Computed values

At the transition-state theory on r2SCAN+rVV10 level, the reaction Si-H + HF → Si-F + H2 of one molecule with one Si-H bond in hydrogenated a-SiCN containing 39 atom % H (Si36N22C28H54 supercell) (at one 1.49 Å bond picked for a low transition state, with the attacked Si bonded to 1 H, 2 N and 1 C, and the leaving H to 1 Si) (remark: not checked against measurements; the glass is a bond-switching model; other bonds change too; the highest of 2 saddles; rough, as the saddle's unstable mode wasn't resolved; no tunnelling or back reaction) shows a log10(A/s⁻¹) at 25 °C (ZPE term included in A) of 13.6, a log₁₀ k (k in s⁻¹, from the reactant complex, 400 °C) of 6.0, a common logarithm of the rate per bond in s⁻¹ at sorption equilibrium with 1 bar of gas at 400 °C of 2.7, a log10(A/s⁻¹) at 400 °C (ZPE term included in A) of 12.9, a log₁₀ k (k in s⁻¹, from the reactant complex, 900 °C) of 8.8 and a common logarithm of the rate per bond in s⁻¹ at sorption equilibrium with 1 bar of gas at 900 °C of 4.5. According to transition-state theory on r2SCAN+rVV10, the reaction Si-O + HF → Si-F + H-O of one molecule with one Si-O bond in Si28B6P4O75 glass (a borophosphosilicate with Si, B and P in the atomic proportions 14:3:2) (at one 1.6 Å bond picked for a low transition state, with the attacked Si bonded to 4 O, and the leaving O to 2 Si at an angle of 138° to the bond) (remark: not checked against measurements; the glass is a bond-switching model; the highest of 2 saddles; no tunnelling or back reaction) has a log10(A/s⁻¹) at 25 °C (ZPE term included in A) of 14.4, a log₁₀ k (k in s⁻¹, from the reactant complex, 400 °C) of 6.9, a common logarithm of the rate per bond in s⁻¹ at sorption equilibrium with 1 bar of gas at 400 °C of 2.0, a log10(A/s⁻¹) at 400 °C (ZPE term included in A) of 13.5, a log₁₀ k (k in s⁻¹, from the reactant complex, 900 °C) of 9.4 and a common logarithm of the rate per bond in s⁻¹ at sorption equilibrium with 1 bar of gas at 900 °C of 3.5.